Computed values

Q: What does MS2 give for a two-dimensional structure of r-BN (R3m) (4-layer)?
A: The m$_e$* is 0.48 m_0.

Task: estimate the HSE06@PBE result for antifluorite Rb2S (Fm-3m).
Answer: calculated E$_{gap}$ 2.91 eV

Q: What does rVV10 give for Sb substituting for Te in PbSnSe2Te (R3m) (1 in 7)?
A: The lattice constant a is 4.202 Å, the lattice parameter c is 29.71 Å, the ⟨d$_{NN}$⟩ (dopant site, 3-fold coordination) is 2.994 Å and the ΔV$_{atom}$/V$_{atom}$ is -0.035 %.

Q: What does MS2 give for N incorporated on the O sublattice (NO) (next to 1 Cu and 1 La) in tetragonal SrLaCuO$_4$ (I4mm) (doped with 25% nitrogen)?
A: The DOS near E$_F$ (about ±0.4 eV) is 0.350 states/eV per atom.

Task: estimate the GGA-PBEsol result for a neutral Se-on-Te antisite (SeTe) in trigonal PtSeTe (P3m1) (27-atom supercell, referenced to the pure elements).
Answer: formation energy E$_f$ 0.06 eV

Q: What does GGA-PBEsol give for a neutral F vacancy (VF) (next to 1 Mn and 2 Ni) in orthorhombic MnNiF$_4$ (Cmmm) (24-atom supercell, referenced to the pure elements) (remark: not the ground state)?
A: The formation energy E$_f$ is 4.01 eV.

Q: What does GGA-PBEsol give for SrCu2As2 (I4/mmm)?
A: The DOS near E$_F$ (about ±0.4 eV) is 0.364 states/eV per atom.

Q: What does GGA-PBEsol give for a neutral Sn vacancy (VSn) (site 1 of 2) in monoclinic ordered Sn$_{0.25}$Ge$_{0.375}$Si$_{0.375}$ (Pm) (32-atom supercell, referenced to the pure elements) (remark: doubtful: it includes the strain energy of another functional's geometry)?
A: The formation energy E$_f$ is 1.96 eV.